CoCu6Al7 (P2/m), -1.5% biaxial strain in the (001) plane by r2SCAN (remark: doubtful: the k-mesh, or the interpolation on it, may be too coarse) => N(E) within ~0.4 eV of EF 0.230 states/eV per atom
VZrPt2S8 (P3m1) by LDA => N(E) within ~0.4 eV of EF 0.307 states/eV per atom, electron spin polarization in an energy window around EF 57.36 %, largest local magnetic moment (spin contribution) 1.234 μ_B
NbRu6Si5 (Cmmm) by AM05 => N(E) within ~0.4 eV of EF 0.569 states/eV per atom
9R-BaRuO3, -0.75% uniaxial strain along [1-100] by LDA => N(E) within ~0.4 eV of EF 0.602 states/eV per atom
V2Ir3Zn (P4/mmm) by r2SCAN => N(E) within ~0.4 eV of EF 0.805 states/eV per atom
Sr8InN4 (R-3m) by SCAN (remark: doubtful: the average over energy may be far from the value at the Fermi level itself, and can even change the other way) => N(E) within ~0.4 eV of EF 0.420 states/eV per atom
Y2NiPdAs2 (Pmc21), +1.6% uniaxial strain along [010], other dimensions held by TASK => N(E) within ~0.4 eV of EF 0.291 states/eV per atom
Sn6S5 (C2/m), +1.6% uniaxial strain along [001] by PBEsol => N(E) within ~0.4 eV of EF 0.309 states/eV per atom, E(ε) − E(0) 0.589 meV atom⁻¹, axial stress under uniaxial loading (tensile positive) 0.525 GPa
HfVPt2Se8 (P2/m), spins alternating (001) planes by rVV10 => N(E) within ~0.4 eV of EF 0.439 states/eV per atom, largest local magnetic moment (spin contribution) 1.357 μ_B, energy relative to the ferromagnetically initialized configuration -0.23 meV per V atom
W2Fe3P (P63/mmc) by LDA => N(E) within ~0.4 eV of EF 1.318 states/eV per atom, electron spin polarization in an energy window around EF -15.39 %, largest local magnetic moment (spin contribution) 0.418 μ_B
Ru6Al2GaB6 (C2/m), on the lattice of Fe6Al2GaB6 by r2SCAN => N(E) within ~0.4 eV of EF 0.472 states/eV per atom
Ni7AuAl4 (Pm) by r2SCAN => N(E) within ~0.4 eV of EF 0.531 states/eV per atom
Fe3SnSe2 (P63/mmc) by r²SCAN+rVV10 => N(E) within ~0.4 eV of EF 0.615 states/eV per atom, electron spin polarization in an energy window around EF -61.93 %, largest local magnetic moment (spin contribution) 3.018 μ_B, orbital moment of the most magnetic element 0.079 μ_B
TaMn3Pd12 (P4/mmm) by PBEsol => N(E) within ~0.4 eV of EF 0.752 states/eV per atom, electron spin polarization in an energy window around EF 16.16 %, largest local magnetic moment (spin contribution) 3.873 μ_B
NbW5Mo2 (P42/mmc) by r²SCAN+rVV10 => N(E) within ~0.4 eV of EF 0.422 states/eV per atom
Sn3CuPd2 (R-3c) by MS2 => N(E) within ~0.4 eV of EF 0.438 states/eV per atom
Ti3VC2P2 (P-6m2), P-6m2 order with 15% unlike pairs by r2SCAN => N(E) within ~0.4 eV of EF 0.413 states/eV per atom, configurational energy (P3m1 ordering taken as zero) 3.467 meV atom⁻¹
TiMoSi6C8 (R3m) by PBEsol => N(E) within ~0.4 eV of EF 0.151 states/eV per atom
NbW3Se7Te (P3m1), -3% uniaxial strain along [1-100] by GFN1-xTB (tight binding) => N(E) within ~0.4 eV of EF 0.369 states/eV per atom
BaPtSi (P213) by OFR2 => N(E) within ~0.4 eV of EF 0.296 states/eV per atom
Sn3Si3C4Ge2 (Cm), +1.6% biaxial strain in the (001) plane by LAK => N(E) within ~0.4 eV of EF 0.085 states/eV per atom
Sn6C5Si5 (P3m1) by r2SCAN => N(E) within ~0.4 eV of EF 0.159 states/eV per atom
La4AgS7 (C2/m), +2.4% biaxial strain in the (010) plane by HSE06 (remark: doubtful: a missing or small moment may come from starting with too little spin, or none) => N(E) within ~0.4 eV of EF 0.037 states/eV per atom
V3Rh2 (C2/c) by HSE06 => N(E) within ~0.4 eV of EF 0.651 states/eV per atom
Cd5Zn2Se3Te4 (Imm2), on the lattice of Pb5Zn2Se3Te4 by LDA => N(E) within ~0.4 eV of EF 0.374 states/eV per atom
U2RuGa8 (P4/mmm), +1.6% uniaxial strain along [001] by PBEsol (remark: not the ground state) => N(E) within ~0.4 eV of EF 1.177 states/eV per atom, electron spin polarization in an energy window around EF 35.87 %, E(ε) − E(0) 1.691 meV atom⁻¹, axial stress under uniaxial loading (tensile positive) 1.998 GPa
ScFeGe (I4/mmm), no spin by WC => N(E) within ~0.4 eV of EF 0.614 states/eV per atom
TiCo6Ge6 (P6/mmm), -1.5% uniaxial strain along [0001] by PBEsol => N(E) within ~0.4 eV of EF 0.740 states/eV per atom, E(ε) − E(0) 3.072 meV atom⁻¹, axial stress under uniaxial loading (tensile positive) -5.492 GPa
ZrTa2Fe3 (P4/mmm), spins alternating (110) planes by TM => N(E) within ~0.4 eV of EF 0.812 states/eV per atom, largest local magnetic moment (spin contribution) 0.952 μ_B
Sr4Pd8Bi3Sb (Fmm2) by r2SCAN => N(E) within ~0.4 eV of EF 0.440 states/eV per atom
TiRu6Si5 (Cmmm), -1% uniaxial strain along [010] by HSE06 => N(E) within ~0.4 eV of EF 0.092 states/eV per atom, E(ε) − E(0) 1.189 meV atom⁻¹, axial stress under uniaxial loading (tensile positive) -3.057 GPa
ZrTiSe2Te2 (P-3m1) by OFR2 => N(E) within ~0.4 eV of EF 0.412 states/eV per atom